[r²SCAN+rVV10] NaAgBi (P4/nmm), neutral Bi vacancy, Bi-rich: E_f = 0.90 eV